Computed values

[SbOF₄(OH)]²⁻ in aqueous solution (singlet octahedral complex) was studied in B3LYP-D4/C-PCM with no outer waters, where its bond distance between Sb and F equals 2.002 Å, its d(Sb–O_oxo) equals 1.879 Å and its length of the Sb–O(H) bond equals 2.004 Å.